Simulation summary

1. Co3PdSi4 (R3): GFN1-xTB (tight binding) elastic modulus C44 60.08 GPa, Poisson's ratio from the Hill-averaged bulk and shear moduli 0.348, aggregate compressional wave velocity VP 5.957 km s⁻¹, polycrystalline shear wave velocity 2.876 km s⁻¹, Debye characteristic temperature from elastic data 417.1 K
2. rhombohedral PbB2GeO6 (R-3, #148): MACE-MPA-0 (machine-learned potential) elastic modulus C44 40.16 GPa, Poisson's ratio from the Hill-averaged bulk and shear moduli 0.304, aggregate compressional wave velocity VP 5.747 km s⁻¹, polycrystalline shear wave velocity 3.051 km s⁻¹, Debye characteristic temperature from elastic data 451.5 K
3. rhombohedral Al7P2As5 (R3m, #160): PET-OMAD-S (machine-learned potential) elastic modulus C44 32.76 GPa, Poisson's ratio from the Hill-averaged bulk and shear moduli 0.276, Vickers hardness (empirical model) 5.678 GPa, aggregate compressional wave velocity VP 6.029 km s⁻¹, polycrystalline shear wave velocity 3.352 km s⁻¹, Debye characteristic temperature from elastic data 395.6 K
4. antifluorite Li2Se (Fm-3m): r²SCAN+D3(BJ) elastic modulus C44 31.42 GPa, Poisson's ratio from the Hill-averaged bulk and shear moduli 0.186, aggregate compressional wave velocity VP 5.091 km s⁻¹, polycrystalline shear wave velocity 3.161 km s⁻¹, Debye characteristic temperature from elastic data 399.4 K
5. tetragonal SnSiGe2 (P-4m2, #115): PBE elastic modulus C44 45.51 GPa, Poisson's ratio from the Hill-averaged bulk and shear moduli 0.226, Vickers hardness (empirical model) 5.668 GPa, aggregate compressional wave velocity VP 4.750 km s⁻¹, polycrystalline shear wave velocity 2.826 km s⁻¹, Debye characteristic temperature from elastic data 315.3 K
6. In3GaScN5 (R3m): PET-OMat-S (machine-learned potential) elastic modulus C44 46.60 GPa, Poisson's ratio from the Hill-averaged bulk and shear moduli 0.311, aggregate compressional wave velocity VP 5.863 km s⁻¹, polycrystalline shear wave velocity 3.069 km s⁻¹, Debye characteristic temperature from elastic data 414.8 K
7. trigonal HfTa2CN2 (P3m1, #156): PET-OMAD-S (machine-learned potential) elastic modulus C44 186.2 GPa, Poisson's ratio from the Hill-averaged bulk and shear moduli 0.285, aggregate compressional wave velocity VP 5.603 km s⁻¹, polycrystalline shear wave velocity 3.071 km s⁻¹, Debye characteristic temperature from elastic data 459.0 K
8. trigonal Sn3Pb2Si (P3m1, #156): MACE-MPA-0 (machine-learned potential) elastic modulus C44 8.91 GPa, Poisson's ratio from the Hill-averaged bulk and shear moduli 0.366, aggregate compressional wave velocity VP 2.818 km s⁻¹, polycrystalline shear wave velocity 1.296 km s⁻¹, Debye characteristic temperature from elastic data 132.9 K
9. rhombohedral Cu5S3Se2 (R3m, #160): PET-OMat-S (machine-learned potential) elastic modulus C44 11.76 GPa
10. TaB2 (P63/mmc): MACE-MPA-0 (machine-learned potential) elastic modulus C44 241.5 GPa, Poisson's ratio from the Hill-averaged bulk and shear moduli 0.216, aggregate compressional wave velocity VP 7.532 km s⁻¹, polycrystalline shear wave velocity 4.532 km s⁻¹, Debye characteristic temperature from elastic data 698.7 K; vs measured: TaB2 (P6/mmm): Debye temperature = 545 K
11. rhombohedral Al4PAs2Sb (R3m, #160): MACE-MPA-0 (machine-learned potential) elastic modulus C44 30.12 GPa, Poisson's ratio from the Hill-averaged bulk and shear moduli 0.309, Vickers hardness (empirical model) 5.003 GPa, aggregate compressional wave velocity VP 5.799 km s⁻¹, polycrystalline shear wave velocity 3.051 km s⁻¹, Debye characteristic temperature from elastic data 352.4 K
12. Ga2AlAs2Sb (P3m1): PBEsol elastic modulus C44 32.10 GPa, Poisson's ratio from the Hill-averaged bulk and shear moduli 0.262, Vickers hardness (empirical model) 5.345 GPa, aggregate compressional wave velocity VP 4.726 km s⁻¹, polycrystalline shear wave velocity 2.684 km s⁻¹, Debye characteristic temperature from elastic data 305.2 K